{"compound": "a-InGaZnO4 obtained at a quenching rate of 3 K ps⁻¹", "system": "O atom (bonded to 2 In and 2 Zn; 3.32 Å from the defect) at an O vacancy (charge 0; the missing O was bonded to 2 In, 1 Ga and 1 Zn; nearest metals Zn at 1.5 Å, In at 1.9 Å, Ga at 2.1 Å, In at 3.0 Å and Ga at 3.6 Å)", "method": "DFT (r2SCAN)", "remark": "not checked against measurements; a learned potential made the glass; includes a lasting rearrangement of the glass; with the core hole its sign may differ", "initial-state O 1s binding-energy shift (relative to its element's mean in the defect-free film) [eV]": -0.29, "initial-state O 1s binding-energy shift (relative to the same atom without the defect) [eV]": 0.18}